With derived from AMSET without the carriers' screening of phonons (r2SCAN's bands fitted to HSE06's, with spin-orbit coupling), and from the phonons' Boltzmann equation (r2SCAN), we obtain for rocksalt scandium mononitride (Fm-3m) a p-type zT_max at 600 K with κ_lat extrapolated from 300 K of 0.0461.

Calculations on Sc2GeTe4 (R-3m) (temperature: 300) with derived from AMSET without the carriers' screening of phonons (r2SCAN's bands fitted to HSE06's, with spin-orbit coupling), and from the phonons' Boltzmann equation (r2SCAN+rVV10) yield a p-type zT_max at 600 K with κ_lat extrapolated from 300 K of 0.44.

Calculations on beta-NaFeO2-type zinc germanium nitride with derived from AMSET without the carriers' screening of phonons (r2SCAN's bands fitted to HSE06's, with spin-orbit coupling), and from the phonons' Boltzmann equation (r2SCAN+rVV10) yield a p-type zT_max at 600 K with κ_lat extrapolated from 300 K of 0.0199.

With derived from AMSET without the carriers' screening of phonons (r2SCAN's bands fitted to HSE06's, with spin-orbit coupling), and from the phonons' Boltzmann equation (r2SCAN), we obtain for AlAg2BS4 (I-4) a p-type zT_max at 600 K with κ_lat extrapolated from 300 K of 0.691.

With derived from AMSET without the carriers' screening of phonons (r2SCAN's bands fitted to HSE06's, with spin-orbit coupling), and from the phonons' Boltzmann equation (r2SCAN+rVV10), we obtain for InMg2CuS4 (I-42m) a p-type zT_max at 600 K with κ_lat extrapolated from 300 K of 0.133.

With derived from AMSET without the carriers' screening of phonons (r2SCAN's bands fitted to HSE06's, with spin-orbit coupling), and from the phonons' Boltzmann equation (r2SCAN+D4), we obtain for Bi2SeS2 (R-3m) a p-type zT_max at 600 K with κ_lat extrapolated from 300 K of 0.604.

Calculations on SrSCl (Immm) with derived from AMSET without the carriers' screening of phonons (r2SCAN's bands fitted to HSE06's, with spin-orbit coupling), and from the phonons' Boltzmann equation (r2SCAN+U) yield a p-type zT_max at 600 K with κ_lat extrapolated from 300 K of 0.0559.

With derived from AMSET without the carriers' screening of phonons (r2SCAN's bands fitted to HSE06's, with spin-orbit coupling), and from the phonons' Boltzmann equation (r2SCAN), we obtain for InZnAsS (R3m) a p-type zT_max at 600 K with κ_lat extrapolated from 300 K of 0.127.